Computed values

| Compound | Symmetry | Method | Remark | Formation energy [eV/atom] |
|---|---|---|---|---|
| CuB2O4 | C2/c | r2SCAN | not the ground state | -2.00 |
| CsBaIrH6 | F-43m | PBEsol | - | -0.53 |
| K2Li2MgZnTe4 | Cm | PBEsol | - | -0.90 |
| TiCu2Ga | P63/mmc | r2SCAN+SOC | - | -0.25 |
| Ru2CdAl3 | Cmmm | PBEsol | - | -0.39 |
| BaPdO3 | R-3 | PBEsol | - | -1.40 |
| ZnSn3O4 | Pmm2 | vdW-DF-C09 | - | -1.36 |
| GeSnS2 | C2/m | PBEsol | - | -0.36 |
| Sr2CuIn3 | Cm | r2SCAN | - | -0.45 |
| Ta5WN6 | P-6 | PET-OMAD-S (machine-learned potential) | - | -1.15 |
| Ti4C2GeZn | P-6m2 | r2SCAN | - | -0.80 |
| InGaSbAs | P4/nmm | PET-OMAD-S (machine-learned potential) | - | 0.00 |
| RuAu3 | Cmmm | vdW-DF2 | - | 0.33 |
| Ta2RuCu | Cmmm | LDA | - | -0.07 |
| Sr2Ca2AsS2Cl | Imm2 | PET-MAD-S 1.6 (machine-learned potential) | - | -2.20 |
| Bi4Te3O4 | Amm2 | SCAN+rVV10 | doubtful: it includes the strain energy of another functional's geometry | -0.68 |
| WMoC2 | Amm2 | MS-PBEl | doubtful: it includes the strain energy of another functional's geometry | -0.10 |
| MgBePb2P2As2 | P1 | TPSS | - | -0.06 |
| BaAsO3 | Fm-3m | MACE-MPA-0 (machine-learned potential) | - | -1.98 |
| Ca2Rh | I4/mmm | SCAN | - | -0.34 |
| In7NSb6 | R3m | SevenNet-l3i5 (machine-learned potential) | - | 0.05 |
| AgHg2InTe2Se2 | Fmm2 | LDA | doubtful: it includes the strain energy of another functional's geometry | -0.21 |
| Cu2CdTiSTe3 | Cm | HSE06 | - | -0.54 |
| Na2LiSb | P6_3/mmc | WC | doubtful: it includes the strain energy of another functional's geometry | -0.51 |